Calculated properties

When tetragonal AgZn2InPo4 (space group I-42m) is calculated with Boltzmann equation in r2SCAN, the fraction of the phonon thermal conductivity carried by interband tunneling at 300 K (r2SCAN BTE) is 2.97 % and the average phonon broadening relative to mode frequency at 300 K from the BTE with the r2SCAN functional is 2.24 %.
We ran r2SCAN+rVV10 on rhombohedral Pb3CdSe4 (space group R-3m) and found that its crystal density is 7.98 g/cm3, its decomposition energy ΔE_d (compound minus competing phases) is 25 meV/atom and its cohesive energy is 3.32 eV per atom.